crystal, case, method, remark, result
CCH2CH2CCCH2CHC on O-precovered Ir(211) (3.7 O/nm²), surface cell area 1.09 nm², rev-vdW-DF2, "this method missed its lab check on clean surfaces; the layer rearranges into a higher form than its reference, and a lower one may exist", formation energy (against CH4(g) and H2(g)) 7.58 eV; change in adsorption energy from the clean surface (positive if weaker) 1.53 eV
BBB on Si-terminated TaSi2(10-12), -, RPBE//rev-vdW-DF2, the same calculation in rev-vdW-DF2 missed its lab check; the surface itself rearranges, formation energy (against BH3(g) and H2(g)) -1.90 eV
Co(CO)2(NO) adsorbed on Si-terminated CoSi2(111) precovered with 16.1 Si per nm², 1.12 nm² cell, RPBE//rev-vdW-DF2, the same calculation in rev-vdW-DF2 missed its lab check on clean surfaces, "formation energy (against Co(s), CH4(g), H2O(g), NH3(g) and H2(g)) 6.83 eV"
SiH3 on Cl-precovered Mo(110) (8.9 Cl/nm²), surface cell area 1.12 nm², rev-vdW-DF2, "this method missed its lab check on clean surfaces; the layer rearranges into a higher form than its reference, and a lower one may exist", formation energy (against SiH4(g) and H2(g)) 0.15 eV; change in adsorption energy from the clean surface (positive if weaker) 2.26 eV
RuCp adsorbed on Ru(10-11), -, optB88-vdW//rev-vdW-DF2, the same calculation in rev-vdW-DF2 missed its lab check, "formation energy (against Ru(s), CH4(g) and H2(g)) 4.25 eV"
BN* on Rh(211), -, rev-vdW-DF2, this method missed its lab check, "formation energy (against BH3(g), NH3(g) and H2(g)) -1.96 eV"
BCl* on Ni(111), -, RPBE//rev-vdW-DF2, the same calculation in rev-vdW-DF2 missed its lab check, "formation energy (against BH3(g), HCl(g) and H2(g)) -1.91 eV"
interstitial F in amorphous InGaZnO4 of low density (4.75 g/cm³), "mean over sites, Fermi level at the conduction band minimum, against ½F2", hybrid DFT (HSE06), a learned potential made the glass; not checked against measurements, formation energy (charge -1) -3.39 eV
AlH(Me-amd) adsorbed on Al-terminated θ-CuAl2(001), "Me-amd: N,N'-dimethylacetamidinate", optB88-vdW//rev-vdW-DF2, the same calculation in rev-vdW-DF2 missed its lab check, "formation energy (against Al(s), CH4(g), NH3(g) and H2(g)) 1.96 eV"
PF2 adsorbed on the Co/Si termination of CoSi(100), -, optB88-vdW//rev-vdW-DF2, the same calculation in rev-vdW-DF2 missed its lab check, "formation energy (against HF(g), PH3(g) and H2(g)) -1.91 eV"
Ta(CH3O)2 on Al-terminated Al3Ta(110), -, rev-vdW-DF2, this method missed its lab check, "formation energy (against Ta(s), CH4(g), H2O(g) and H2(g)) 0.48 eV"
an O vacancy near the interface of Hf0.5Zr0.5O2/SiO2 on Si(001), "2.3 Å into the amorphous SiO2 from interface 3, the second interface of SiO2 with Hf0.5Zr0.5O2, at a site bonded to 2 Si, Fermi level at the VBM of Si, against O2 molecules", hybrid DFT (HSE06), one site in one model; includes a wider rearrangement of the stack; not converged with the cell's size; not checked against measurements, formation energy (charge +2) 5.64 eV
Cl on O's site in amorphous In-Ga-Zn oxide (In:Ga:Zn = 1:3:2), "at an O site originally bonded to Ga at 1.82 Å, Zn at 1.99 Å, Zn at 2.00 Å, Zn at 2.02 Å, Fermi level at the conduction band minimum, against ½Cl2 and ½O2", DFT (r2SCAN), a learned potential made the glass; not checked against measurements; one site in one model, formation energy (charge +1) 2.10 eV
near-interface H interstitial in the m-HfO2(001)/a-SiO2 stack, "3.2 Å into the amorphous SiO2 from interface 2, bonded to 1 O at charge +1, bonded to 1 Si at charge -1, Fermi level at the VBM of monoclinic HfO2, against H2 molecules", hybrid DFT (HSE06), one site in one model; its depth differs with its charge; not checked against measurements, formation energy (charge +1) -3.69 eV; formation energy (charge -1) 5.68 eV
H interstitial near the Si(001) interface with Si4O5N2, "2.4 Å into the Si from interface 1, bonded to 2 Si at charge +1, bonded to 1 Si at charge -1, Fermi level at the VBM of Si, against H2 molecules", HISS, one site in one model; its depth differs with its charge; not checked against measurements, formation energy (charge +1) 0.42 eV; formation energy (charge -1) 2.66 eV
Ti(NH2)I adsorbed on N/Ti-terminated TiN(100), -, RPBE//rev-vdW-DF2, the same calculation in rev-vdW-DF2 missed its lab check, "formation energy (against Ti(s), HI(g), NH3(g) and H2(g)) -1.82 eV"
CH2NH2* on Cu(111), -, RPBE//rev-vdW-DF2, the same calculation in rev-vdW-DF2 missed its lab check, "formation energy (against CH4(g), NH3(g) and H2(g)) 2.18 eV"
Cl dopant at the O site of amorphous In-Zn-O with cation ratio In:Zn = 1:5, "O site with Zn nearest neighbors at 1.96, 1.99, 2.01 and 2.09 Å before doping, E_C − E_F = 0, energies referred to ½Cl2 and ½O2", HISS, "a learned potential made the glass; not checked against measurements; one site in one model; the ion has left its site, so it's more like an interstitial near a neutral vacancy; includes a lasting rearrangement of the glass", formation energy (charge -1) 3.50 eV
CH2OH on Si-terminated NiSi2(111), -, r2SCAN+rVV10//rev-vdW-DF2, the same calculation in rev-vdW-DF2 missed its lab check, "formation energy (against CH4(g), H2O(g) and H2(g)) 0.82 eV"
an O vacancy near the interface of amorphous Al2O3 on amorphous InGa3Zn2O8, "4.9 Å into the amorphous InGa3Zn2O8 from interface 1, at a site bonded to 1 Ga + 1 In + 1 Zn, Fermi level at the VBM of amorphous InGa3Zn2O8, against O2 molecules", DFT (r2SCAN), one site in one model; a lower structure may be missing; not checked against measurements, formation energy (charge +2) 0.10 eV
an O vacancy near the interface of amorphous SiO2 on amorphous InGaZnO4 (model 2), "0.5 Å into the amorphous SiO2 from interface 2, at a site bonded to 1 Si + 2 Zn, Fermi level at the VBM of amorphous InGaZnO4, against O2 molecules", hybrid DFT (HSE06), one site in one model; not checked against measurements, formation energy (charge +1) 2.58 eV
O vacancy occupied by a single H atom in amorphous In-Ga-Zn-O (In:Ga:Zn = 4:2:3), "mean over 3 sites with 1 In + 1 Ga + 2 Zn around the site, Fermi level at the conduction band minimum, against ½O2 and ½H2", hybrid DFT (HSE06), a learned potential made the glass; not checked against measurements, formation energy (charge +1) 3.28 eV
Ti(C6H6) adsorbed on Al-terminated Al3Ti(110), -, optB88-vdW//rev-vdW-DF2, the same calculation in rev-vdW-DF2 missed its lab check, "formation energy (against Ti(s), CH4(g) and H2(g)) 4.75 eV"
PF2 on Ru/Si-terminated RuSi(110) (CsCl prototype), -, RPBE//rev-vdW-DF2, the same calculation in rev-vdW-DF2 missed its lab check, "formation energy (against HF(g), PH3(g) and H2(g)) -1.33 eV"
F dopant at the O site of amorphous In-Ga-O with cation ratio In:Ga = 1:1, "where the host O had bonds of 1.83 Å to Ga and 2.11 and 2.16 Å to In, Fermi level at the bottom of the conduction band, with respect to 1/2 F2 and 1/2 O2", DFT (r2SCAN), a learned potential made the glass; not checked against measurements; one site in one model; includes a lasting rearrangement of the glass, formation energy (charge -1) 0.66 eV
N on O's site in amorphous In-Ga-Zn oxide (In:Ga:Zn = 1:1:4), "at an O site originally bonded to Zn at 1.87 Å, Zn at 1.92 Å, Zn at 1.93 Å, In at 2.24 Å, Fermi level at the conduction band minimum, against ½N2 and ½O2", hybrid DFT (HSE06), "a learned potential made the glass; not checked against measurements, and a related check on crystals missed; a single hole may be bound too weakly; one site in one model", formation energy (charge 0) 4.89 eV
cyclo[CCHCHCHCH] adsorbed on Si-terminated ZrSi2(021) (axes c < a < b), -, rev-vdW-DF2, this method missed its lab check, formation energy (against CH4(g) and H2(g)) 5.02 eV
SiClI2 adsorbed on Si-terminated tetragonal MoSi2(112), -, rev-vdW-DF2, this method missed its lab check, "formation energy (against HCl(g), SiH4(g), HI(g) and H2(g)) -3.59 eV"
O_i in a-In-Zn-O (In:Zn = 1:2), "at a site where it rests at charge 0 as a peroxide ion, with O bonded to Zn at 1.95 Å, Zn at 2.30 Å, In at 2.31 Å, and O bonded to Zn at 1.93 Å, Zn at 2.11 Å, Zn at 2.41 Å, Fermi level at the conduction band minimum, against ½O2", HISS, "a learned potential made the glass; not checked against measurements, and a related check on crystals missed; a single hole may be bound too weakly; one site in one model", formation energy (charge -1) -0.30 eV
CH3CH2CH2 adsorbed on Sc/Si-terminated ScSi(010) (axes c < a < b), -, optB88-vdW//rev-vdW-DF2, the same calculation in rev-vdW-DF2 missed its lab check; the program warned about an electronic state, formation energy (against CH4(g) and H2(g)) 1.13 eV
Al(N(CH3)2)(Me-amd) adsorbed on Al/Rh-terminated RhAl(110), "Me-amd: N,N'-dimethylacetamidinate", r2SCAN+rVV10//rev-vdW-DF2, the same calculation in rev-vdW-DF2 missed its lab check, "formation energy (against Al(s), CH4(g), NH3(g) and H2(g)) 3.16 eV"
Cl on O's site in amorphous In2O3, "at an O site originally bonded to In at 2.04 Å, In at 2.05 Å, In at 2.10 Å, Fermi level at the conduction band minimum, against ½Cl2 and ½O2", HSE06 (relaxed in HSE06), a learned potential made the glass; not checked against measurements; one site in one model; may include the glass's own relaxation; includes a lasting rearrangement of the glass, formation energy (charge +1) 1.22 eV